DFT results

1. BeCdGe2P4 (space group #82): SG4 calculated largest energy gap near the Fermi level 0.894 eV, calculated energy separation between the highest filled and lowest empty states 0.894 eV